Q: What does MACE-MPA-0 (machine-learned potential) give for BaSr2TiSn2O9 (P3m1, No. 156)?
A: The lowest q = 0 optical phonon frequency ν_opt (minus sign if imaginary) is -102.4 1/cm.

Q: What does LDA give for Ni3ZnC (Pm-3m, No. 221)?
A: The density of electronic states g(E) within roughly 0.4 eV on either side of the Fermi level is 0.701 states/eV per atom.

Q: What does HSE give for InZnGa6 (P4/mmm, No. 123)?
A: The density of electronic states g(E) within roughly 0.2 eV on either side of the Fermi level is 0.275 states/eV per atom.

Task: estimate the GGA-PBEsol result for Mg6Al2N (Fm-3m, No. 225) (using the Mg6Ga2N cell parameters).
Answer: λ 0.329 and electron mean free path λ (300 K) 11.56 nm

Q: What does PBEsol0 give for InTaO4 (indium tantalate) (Cmmm, No. 65)?
A: The calculated Eg (direct) is 4.756 eV.

Q: What does GGA-PBEsol give for Rb2AlGaSiGe (Cm, No. 8)?
A: The S-wave velocity of the polycrystalline material is 2.576 km s⁻¹ and the Debye temperature derived from elastic moduli is 274.6 K.

Task: estimate the r²SCAN result for Ba3GaN3 (P63/m).
Answer: lattice parameter along the a axis 8.010 Å, cell parameter along the c axis 5.765 Å, ρ_calc 5.430 g/cc and avg. NN distance rNN 2.235 Å

Task: estimate the PET-OMat-S (machine-learned potential) result for Si7Ge9 (P3m1) (+0.8% uniaxial strain along [0001]).
Answer: volume 22.3 Å³/atom